Computed values

tetragonal HfFeBC (P4/nmm, #129), under biaxial strain of +4.5% in the (001) plane, other dimensions fixed by r2SCAN+SOC (remark: not the ground state) → density of states within about 0.2 eV of the Fermi level 0.361 states/eV per atom, largest spin moment on one atom 1.776 μB, largest orbital moment on one atom, in size 0.040 μB
tetragonal Sr2AgAuBi2 intermetallic (P-4m2, #115), uniaxial [100] strain of -2% by DFT (LDA) → density of states within about 0.2 eV of the Fermi level 0.106 states/eV per atom
trigonal AuNi2InSn4 intermetallic (P-3m1, #164) by SOGGA → density of states within about 0.2 eV of the Fermi level 0.417 states/eV per atom
ReFeRhGe (F-43m) by mBEEF → density of states within about 0.2 eV of the Fermi level 0.831 states/eV per atom, mean Fermi velocity 2.686 10⁵ m/s, spin polarisation near the Fermi level 39.82 %, largest spin moment on one atom 2.056 μB
D1a WNi4 by OFR2 → density of states within about 0.2 eV of the Fermi level 0.921 states/eV per atom
cubic NbAu2 intermetallic (Fd-3m, #227) by DFT-PBEsol → density of states within about 0.2 eV of the Fermi level 1.710 states/eV per atom, shear modulus (Hill average) 35.22 GPa, Young's modulus (Hill average) 99.53 GPa, elastic constant C11 249.7 GPa, elastic constant C12 161.4 GPa, elastic constant C44 30.27 GPa
tetragonal Pd8Cu intermetallic (I4/mmm, #139) by r2SCAN+rVV10 → density of states within about 0.2 eV of the Fermi level 1.474 states/eV per atom
monoclinic RuNi2Cu3 intermetallic (Pm, #6), (010) biaxial strain, ε = +1% by DFT-HSE06 → density of states within about 0.2 eV of the Fermi level 0.489 states/eV per atom
trigonal Rh2Ag intermetallic (P-3m1, #164) by MGGAC → density of states within about 0.2 eV of the Fermi level 1.093 states/eV per atom, mean Fermi velocity 3.818 10⁵ m/s
Hf3Mn2Pd (P4/mmm) by WC → density of states within about 0.2 eV of the Fermi level 0.541 states/eV per atom
Ba3ScPt4 (P4/mmm) by HSE03 → density of states within about 0.2 eV of the Fermi level 0.261 states/eV per atom
rhombohedral Ti3MoC3N (R3m, #160), (10-10) biaxial strain, ε = -1.5% by DFT-HSE06 → density of states within about 0.2 eV of the Fermi level 0.282 states/eV per atom